| crystal | space group | method | result |
|---|---|---|---|
| Ti4AlON2 | P6_3/mmc, #194 | DFT (r2SCAN) | total magnetic moment per atom 0.00 μB/atom |
| Sc2SiTe | Cmcm, #63 | DFT (r2SCAN) | heat of formation -1.09 eV per atom |